Within HSE06 hybrid DFT, Y on Hf's site near the interface of monoclinic HfO2(001) on amorphous SiO2 (d = 0.9 Å from interface 2 into the monoclinic HfO$_2$ layer, site with 7 O nearest neighbours) (remark: one site in one model; a metastable level; this method missed its lab check; includes rebonding) is found to have a vertical level above the valence band of monoclinic HfO$_2$, charge +1 to 0 of 5.65 eV, an ionic relaxation energy in charge state 0 after a vertical transition from charge state +1 of 4.11 eV and a mass-weighted displacement ΔQ between charge states +1 and 0 of 8.4 amu^½ Å.